DFT results

crystal & symmetry & functional & result \\
\hline
V4MgO8 & Pm & r2SCAN+U & elastic constant (C11) 246 GPa; elastic constant (C12) 103 GPa; elastic constant (C13) 121 GPa; elastic constant (C22) 289 GPa; elastic constant (C23) 83.3 GPa; elastic constant (C33) 210 GPa \\
Ga2Rh2HfMg & P-3m1 & r²SCAN & formation energy -0.6 eV per atom \\